Simulation summary

Q: What does PET-OMat-S (machine-learned potential) give for TiIr2Ga [P4/mmm] (remark: without LO-TO splitting)?
A: The highest-frequency Γ mode without LO–TO splitting is 287 cm⁻¹.

Task: estimate the DFT-HSE06 result for Ti6PdPt [Pm-3, #200] ((110) in-plane biaxial strain of +2.25%) (remark: without LO-TO splitting).
Answer: highest-frequency Γ mode without LO–TO splitting 303 cm⁻¹

Task: estimate the DFT (LDA) result for zinc tin arsenide [R3m, #160] (remark: without LO-TO splitting).
Answer: highest-frequency Γ mode without LO–TO splitting 253 cm⁻¹

Task: estimate the DFT-PBEsol result for KInTe2 [I-4m2, #119] (remark: without LO-TO splitting).
Answer: highest-frequency Γ mode without LO–TO splitting 185 cm⁻¹

Q: What does DFT-HSE06 give for cesium iodate [Pmn2_1, #31] (remark: without LO-TO splitting)?
A: The highest-frequency Γ mode without LO–TO splitting is 831 cm⁻¹.

Task: estimate the HSE06+D3(BJ) result for ordered InSe0.75S0.25 [R3m, #160] (under uniaxial strain of +1% in the [11-20] direction) (remark: without LO-TO splitting).
Answer: highest-frequency Γ mode without LO–TO splitting 275 cm⁻¹

Task: estimate the DFT-HSE06 result for Ti4FeNi [P4/mmm, #123] (remark: without LO-TO splitting).
Answer: highest-frequency Γ mode without LO–TO splitting 355 cm⁻¹

Q: What does MACE-MPA-0 (machine-learned potential) give for Nb2AuC [R-3m, #166] (remark: without LO-TO splitting)?
A: The highest-frequency Γ mode without LO–TO splitting is 453 cm⁻¹.

Q: What does DFT (LDA) give for ordered Si0.25Ge0.75O2 [P-4, #81] (remark: without LO-TO splitting)?
A: The highest-frequency Γ mode without LO–TO splitting is 986 cm⁻¹.

Q: What does HISS give for VFe4AlSi2 [R-3m, #166] (-2.25% biaxial strain in (10-10), no Poisson relaxation) (remark: without LO-TO splitting)?
A: The highest-frequency Γ mode without LO–TO splitting is 460 cm⁻¹.

Q: What does DFT-r2SCAN give for TaV2N [C2/m, #12] (remark: without LO-TO splitting)?
A: The highest-frequency Γ mode without LO–TO splitting is 710 cm⁻¹.

Task: estimate the DFT-r2SCAN result for Pd4InGaAl4 [C2/m, #12] (remark: without LO-TO splitting).
Answer: highest-frequency Γ mode without LO–TO splitting 334 cm⁻¹

Task: estimate the DFT-r2SCAN result for Cs2PtF4Cl2 [I4/mmm, #139] (uniaxial ε_[001] = +2%, ε⊥ = 0) (remark: without LO-TO splitting).
Answer: highest-frequency Γ mode without LO–TO splitting 560 cm⁻¹

Task: estimate the DFT-PBEsol result for TiNH [F-43m] (remark: without LO-TO splitting).
Answer: highest-frequency Γ mode without LO–TO splitting 1098 cm⁻¹

Q: What does HSE06+D3 give for AuBO2 [C2/c] (remark: without LO-TO splitting)?
A: The highest-frequency Γ mode without LO–TO splitting is 1248 cm⁻¹.

Q: What does GFN1-xTB (tight binding) give for In6P2As3Sb [Pmm2] (remark: without LO-TO splitting)?
A: The highest-frequency Γ mode without LO–TO splitting is 337 cm⁻¹.